Formula & Symmetry & Case & Functional & Remark & Surface formation energy [J/m^2] \\
\hline
Co3 Fe1 Ga2 (101) surface & P4/mmm & 5.4 Å thick & vdW-DF-cx & doubtful: it includes the strain energy of another functional's geometry & 2.88 \\
Al1 Cu6 (10-11) surface & R-3m & 11.2 Å thick & PET-MAD-S 1.6 (machine-learned potential) & - & 1.44 \\
Br2 Cl4 Rb2 Ru1 (100) surface & I4/mmm & 7.1 Å thick & DFT-PBEsol & - & 0.11 \\
Mo1 Ni2 Si2 (100) surface & P4/mbm & 16.8 Å thick & rVV10 & doubtful: it includes the strain energy of another functional's geometry & 2.25 \\
BeHgZnTe3 & Imm2 & (010) surface, 8.5 Å film & DFT-HSE06 & - & 0.23 \\
Cd1 In4 P4 Se1 (11-20) surface & R3m & 8.4 Å thick & DFT-r2SCAN & - & 0.63 \\
N3 Sc1 Y2 (11-20) surface & P-3m1 & 10.0 Å thick & SOGGA & doubtful: it includes the strain energy of another functional's geometry & 2.33 \\
Ca1 Mg2 O8 P2 (10-11) surface & P-3 & 3.8 Å thick & MACE-MPA-0 (machine-learned potential) & - & 0.55 \\
Ba1 Ca1 Ge2 Ni4 (11-20) surface & P-6m2 & 4.1 Å thick & DFT-HSE06 & doubtful: it includes the strain energy of another functional's geometry & 1.09 \\
Nb2Sn3 & Cmce & (010) surface, 10.1 Å film & DFT-PBEsol & - & 1.22 \\
Ir3 Ni7 (100) surface & C2/m & 12.6 Å thick & SevenNet-l3i5 (machine-learned potential) & - & 3.23 \\
Ir1 Y5 Zn4 (110) surface & P4/mmm & 4.9 Å thick & DFT-PBEsol & - & 1.20 \\
LiSrP & P63/mmc & (11-20) surface, 10.9 Å film & PET-MAD-S 1.6 (machine-learned potential) & - & 0.98 \\
Nb8W & I4/mmm & (110) surface, 6.9 Å film & GAM & doubtful: it includes the strain energy of another functional's geometry & 2.65 \\
Zr3TiRh4 & P4/mmm & (110) surface, 6.6 Å film & DFT-PBEsol & - & 1.78 \\
Bi2 Ca1 O6 (11-20) surface & P-31m & 8.3 Å thick & DFT (LDA) & doubtful: it includes the strain energy of another functional's geometry & 1.27 \\